Crystal & Symmetry & System & Theory & Remark & E_surf [J/m^2] \\
\hline
WC-type ZrSe & P-6m2 & (21-30) surface & r2SCAN+rVV10 & - & 1.81 \\
Cd3BeS4 & I-42m & (102) surface & r2SCAN+rVV10 & - & 0.61 \\
LaP7(10-2) surface & P21/c & - & r2SCAN+rVV10 & - & 0.91 \\
rhombohedral La2NiMnO6 & R-3 & (10-14) surface & DFT (r2SCAN) & - & 1.31 \\
ZnCu2Ho2(301) surface & P4/mbm & - & DFT (r2SCAN) & - & 1.16 \\
Ta2FeS6(11-2) surface & Cm & no spin & r2SCAN+rVV10 & may be polar & 0.89 \\
Heusler AlZrPd2(211) surface & - & - & DFT (r2SCAN) & - & 1.75 \\
Al8Fe4Zr(101) surface & I4/mmm & - & DFT (r2SCAN) & - & 1.94 \\
PtB (platinum monoboride) & R-3m & (10-11) face & DFT (PBEsol) & - & 2.07 \\
NbTi8La8Sb7O48(0001) surface & P312 & - & DFT (r2SCAN) & - & 1.22 \\
BaCuAs2 & Cmcm & (110) surface & r2SCAN+rVV10 & - & 0.80 \\
Zr6Sb2N & C2/m & (11-2) surface & DFT (r2SCAN) & - & 1.58 \\